Task: estimate the r2SCAN+rVV10 result for single Si atom on free-standing 1L h-BN with a four-atom vacancy of one B plus its three first neighbours (remark: bonds of the sheet break open; only between two bound sites, not for getting free; leaving the opening costs more).
Answer: zero-point correction to the barrier to pass through the sheet from where it lands -0.01 eV

Q: What does r2SCAN+rVV10 give for one H atom on free-standing monolayer 1H-WS2 with two S vacancies, one in each face and as close as they can be (remark: only between two bound sites, not for getting free; leaving the opening costs more)?
A: The zero-point correction to the barrier to pass through the sheet from where it lands is 0.04 eV.